Simulation summary

ωB97M-V//ωB97X-D3(BJ) run on gas-phase dissociation HfCl3(OtBu)⁺ → HfCl3 + OtBu⁺ (rearranged) (remark: not checked against measurements) finished: ΔE of dissociation at 0 K = 1.42 eV
ωB97M-V//ωB97X-D3(BJ) run on gas-phase dissociation SMe⁻ → CH3 + S⁻, parent molecule: methanethiyl radical (remark: not checked against measurements) finished: ΔE of dissociation at 0 K = 2.85 eV
ωB97M-V//ωB97X-D3(BJ) run on the gas-phase dissociation InMe(iPr)⁺ → In(iPr)⁺ + CH3 (remark: not checked against measurements) finished: ΔE of dissociation at 0 K = 2.12 eV
ωB97M-V//ωB97X-D3(BJ) run on gas-phase dissociation Rh(Me-amd)(CO)2⁺ → Rh(CO)2⁺ + Me-amd, Me-amd: N,N'-dimethylacetamidinato (remark: not checked against measurements; a ground state's spin is unsure) finished: ΔE of dissociation at 0 K = 4.30 eV